Simulation summary

## gas-phase EI fragmentation pathway SnHBr3 + e⁻ → SnBr3 + H⁺ + 2e⁻
CCSD(T)//ωB97X-D3(BJ) results
remark: not checked against measurements
thermochemical threshold at 0 K: 16.46 eV

## alpha-quartz silica, C_Si-N_O pair, charge 0, spin 1/2, about C1 symmetry, nucleus: O with 1 C at 1.39 Å and 1 Si at 1.64 Å, 2.26 Å from the atom with the most spin
r2SCAN on HSE06 geometries results
quadrupolar coupling constant χ of oxygen-17: -10.0 MHz
local spin population from Voronoi analysis: 0.060 electrons

## amorphous Si36N22C28H54 (SiCN:H, [H] = 39 at.%), one CO2 molecule, energetically preferred site in one glass model, centered 2.84 Å from the nearest atom of the unperturbed network, closest approach O–H at 2.66 Å, guest at rest
r2SCAN+rVV10 results
remark: the glass is a bond-switching model; for the intact gas, which may also react with the glass
highest harmonic frequency from the guest-only partial Hessian: 2400 1/cm
2nd highest harmonic frequency of the guest (host atoms fixed): 1350 1/cm
3rd highest harmonic frequency of the guest (host atoms fixed): 640 1/cm
4th highest guest harmonic frequency in the frozen-host approximation: 640 1/cm
5th highest guest harmonic frequency in the frozen-host approximation: 60 1/cm
6th highest guest harmonic frequency in the frozen-host approximation: 60 1/cm

## bare Ru(0001), reaction HfCl4 → HfCl3* + Cl* at a full inhibitor layer of trichloro(propyl)silane (bound by Si(nPr)Cl3 → SiC3H7Cl* + 2 Cl*; 1.3 per nm²), less one molecule per cell,, 1.57 nm² cell
r2SCAN+rVV10 results
remark: an unconfirmed saddle; the inhibitors move aside, over an unknown barrier
reacting Hf-Cl distance at the transition state: 3.11 Å
reacting Hf-Ru distance at the transition state: 2.49 Å
reacting Cl-Ru distance at the transition state: 2.77 Å

## 4H-silicon carbide, point defect Sb_Si, 4H, hexagonal silicon site, +1 charge state, defect density 1e20 cm⁻³, electron-phonon scattering neglected
r2SCAN + T-matrix and Boltzmann transport results
remark: this method missed its lab check on dopants that give free carriers; the defect's scattering is probably a little low
κ_L (⊥ c, 300 K): 174 W/mK
κ_ph(300 K) along c: 152 W/mK

## amorphous Al2O3 film surface with an areal OH density of 7.2/nm², bis(ethylcyclopentadienyl)ruthenium adsorbed, 1.11 nm² of surface per supercell
ωB97M-V//r2SCAN+rVV10 results
remark: not checked against measurements; includes a surface proton's move; one patch of a glass that a learned potential made; the slab has a lower form
energy of molecular adsorption, with negative values meaning bound: -1.24 eV

## amorphous In2O3, O atom (bonded to 3 In; 3.48 Å from the defect) at interstitial H (charge +1; as a hydroxyl; nearest metals In at 2.6 Å, In at 2.6 Å, In at 2.8 Å, In at 2.8 Å and In at 3.5 Å)
LAK on r2SCAN geometries results
remark: such values missed their lab check; a learned potential made the glass
oxygen-17 quadrupolar coupling C_Q: 4.55 MHz

## Al2O3 on cation-terminated In0.5Ga0.5As(001), In atom (bonded to 3 As at 2.57 to 2.58 Å; 3.1 Å from the defect's centre; 3.7 Å into the In0.5Ga0.5As from the interface) at an As vacancy (charge +1; 1.9 Å into the In0.5Ga0.5As from the interface) in a stack
PBEsol ΔSCF on HSE06 geometries results
remark: atoms' shifts narrowly missed their lab check; one small model of the interface; the alloy is an ordered stand-in; not converged with the cell's size
defect-induced shift in the In 3d binding energy of the same atom: 0.44 eV
In 3d binding-energy shift excluding final-state screening, vs. the same atom with no defect: 0.49 eV

## HfO2 on Si(001), O atom (bonded to 3 Hf at 2.02 to 2.18 Å; 3.6 Å from the defect's centre; 3.0 Å into the amorphous HfO2 from the interface) at an O vacancy (charge 0; 0.9 Å into the amorphous HfO2 from the interface) in a stack
PBEsol ΔSCF on HSE06 geometries results
remark: atoms' shifts narrowly missed their lab check; one small model of the interface
O 1s XPS peak shift toward higher binding energy from the average position inside the amorphous HfO2 before the defect is introduced: 0.02 eV
O 1s core-level shift in the initial-state approximation, relative to the average for atoms inside the amorphous HfO2 in the absence of the defect: 0.15 eV
total minus initial-state O 1s BE shift, both measured from the mean line inside the amorphous HfO2 with the defect absent: -0.13 eV

## single Mo adatom on the Co(0001) surface whose outermost layer is one-quarter Si
transition-state theory on RPBE results
remark: not checked against measurements; the added element's arrangement is assumed
hopping rate per path in the easiest direction at 25 °C: 2.1e+09 s⁻¹
hopping rate per path in the easiest direction at 100 °C: 9.1e+09 s⁻¹
hopping rate per path in the easiest direction at 250 °C: 5e+10 s⁻¹
hopping rate per path in the easiest direction at 400 °C: 1.3e+11 s⁻¹

## wurtzite Al0.67Sc0.33N with La on 8.33% of the cation sites, (0001) film at -1% biaxial strain, one quasi-random Al28Sc16La4N48 cell
r2SCAN meta-GGA results
remark: not checked against measurements
open-circuit longitudinal sound velocity along the c axis: 8.26 km s⁻¹

## periodic (101) heterostructure of rutile-structured TiO2 and HfO2, 2/1 cation-layer stacking, stress-free P21/c structure, axes of ideal rutile, monodomain, clamped-cell response at 0 K
r2SCAN+rVV10 with PBEsol's Born charges and ε∞ results
remark: this method missed its lab check; the rutile cell can't hold a distortion that may lower it; undoped rutile TiO2 comes out much too soft
Tr(ε_static)/3: 166
static ε_r normal to the layers: 77.2
static k-value in the a direction: 134
static dielectric constant along b: 230
static relative permittivity along the c axis: 134

## monoclinic hafnia, V_O-V_O pair, charge -1, spin 1/2, on the O site with 4 Hf at a mean 2.20 Å and the O site with 4 Hf at a mean 2.20 Å, about Ci symmetry, nucleus: Hf with 6 O at 2.04 to 2.26 Å, 3.32 Å from the atom with the most spin, mean of 2 alike
r2SCAN on HSE06 geometries results
local spin population from Voronoi analysis: 0.064 electrons

## gaseous AsO⁺, singlet, cation of: arsenic monoxide
ωB97X-D3(BJ) results
net Hirshfeld charge on the As atom: 1.11 e
net Hirshfeld charge on the O atom: -0.11 e

## O vacancy (V_O) in an MIM stack of amorphous Al2O3 with Mo(110) electrodes, in amorphous Al2O3, 7.4 Å from the outermost electrode layer at interface 1, site with 3 Al nearest neighbours, areal density 8.9×10¹³ cm⁻²
HSE06 hybrid DFT results
remark: one site in one model; includes a wider rearrangement of the stack; a lone defect's would differ; not checked against measurements
defect formation energy for electrons exchanged with the electrode Fermi level, with respect to O2 molecules: 5.77 eV
O scavenging energy, site to electrode interstitial (negative if favorable): 5.36 eV
E(O moved to nearer interface) − E(O at this site): 1.61 eV

## pristine NiAl(110), Cl atom (bonded to Mo, and to Al of the surface; one of 4 alike) of intact adsorbed MoCl5, adsorbed at an areal density of 1.08/nm²
PBEsol ΔSCF on r2SCAN+rVV10 geometries results
remark: not checked against measurements; may be in another magnetic state
BE(Cl 2p3/2) + Φ(adsorbate-free surface) − BE(Cl 2p3/2, Cl bonded to H in HCl gas): -4.34 eV